fluorinated MgO(111) with a bridging-F density of 13.1 nm⁻² and a HF coverage of 8.7 nm⁻², removal of one surface atom as H2O(g), 0.92 nm² surface cell | rev-vdW-DF2//r2SCAN+rVV10 (remark: not checked against measurements; a rebuilt layer, which a real surface needn't reach; an upper bound) | E_rem, lowest value among the sites found, any ligands sourced from the surface 1.13 eV
rhodium (111) surface, bare before adsorption, with 8.0 × 10¹⁴ F atoms/cm² adsorbed, removal of one surface atom as RhF3(g), 0.75 nm² surface cell | rev-vdW-DF2//r2SCAN+rVV10 (remark: not checked against measurements; an upper bound; r2SCAN+rVV10's magnetism here may be an artefact) | E_rem, lowest value among the sites found, any ligands sourced from the surface 4.72 eV
rearranged form of amorphous Ta2O5 with OH, after adsorbing 4.7 HCl per nm², removal of one surface atom as H2O(g), 1.27 nm² cell | rev-vdW-DF2//r2SCAN+rVV10 (remark: not checked against measurements; a rebuilt layer, which a real surface needn't reach; an upper bound; one patch of a glass that a learned potential made; the starting surface has a lower form) | E_rem, lowest value among the sites found, any ligands sourced from the surface 0.75 eV
diamond(100)-(2×1), with one H on each dimer atom, after replacing 1.0 H per nm² by F, removal of one surface atom as CF(g), 1.01 nm² surface cell | r2SCAN+rVV10 (remark: not checked against measurements; an upper bound) | E_rem, lowest value among the sites found, any ligands sourced from the surface 9.15 eV
initially bare NbN(100) after substitution of 10.3 N/nm² by O, removal of one surface atom as Nb(g), 0.78 nm² surface cell | rev-vdW-DF2//r2SCAN+rVV10 (remark: not checked against measurements; a rebuilt layer, which a real surface needn't reach; an upper bound) | E_rem, lowest value among the sites found, any ligands sourced from the surface 8.40 eV
GaN(10-10) with one OH on each top Ga and one H on each top N, after adsorption of 4.1 HF per nm², removal of one surface atom as GaF3(g), 0.99 nm² surface cell | RPBE//r2SCAN+rVV10 (remark: not checked against measurements; a rebuilt layer, which a real surface needn't reach; an upper bound) | E_rem, lowest value among the sites found, any ligands sourced from the surface 4.21 eV
rearranged bare-surface C54-TiSi2(001) with 7.7 O atoms per nm² adsorbed, removal of one surface atom as Ti(g), 1.57 nm² surface cell | r2SCAN+rVV10 (remark: not checked against measurements; a rebuilt layer, which a real surface needn't reach; an upper bound) | E_rem, lowest value among the sites found, any ligands sourced from the surface 6.98 eV
niobium (110) surface, bare before adsorption, with 3.3 × 10¹⁴ N atoms/cm² adsorbed, removal of one surface atom as Nb(g), 0.92 nm² surface cell | RPBE//r2SCAN+rVV10 (remark: not checked against measurements; an upper bound) | E_rem, lowest value among the sites found, any ligands sourced from the surface 7.40 eV